Within LC-ωPBE-D3(BJ)/SMD//B3LYP-D4, the aqueous cleavage of the Si-N bond of Si(CH3)3-NHSiH3 (a cluster model of SiCN) by HF with HCl (3 further explicit waters, etchant at 1 mol/L, its parts already together, direct path with no adduct) (remark: this method missed its lab check) is found to have a Gibbs free energy of association of the separated reactants into the reactant complex at 25 °C of -18.7 kJ mol⁻¹, a free-energy barrier from the separated reactants at 25 °C for forming Si–F and breaking Si–N with 2 H transfers of 21.3 kJ mol⁻¹ and a ΔG(separated reactants → product complex) at 25 °C of -57.5 kJ mol⁻¹. Within r2SCAN+rVV10, a C atom (bonded to O and Cr; one of 3 alike) of intact adsorbed Cr(CO)6 on Ru(0001), with a quarter layer of O in hcp hollows (2×2) (coverage 0.99 per nm²) (remark: at best metastable, as a reacted form is lower) is found to have an internuclear distance of the carbon-oxygen bond of 1.14 angstrom, an internuclear distance of the carbon-chromium bond of 1.90 angstrom and a height along the surface normal, measured from the adsorbate-free slab's topmost heavy atom of 2.5 angstrom.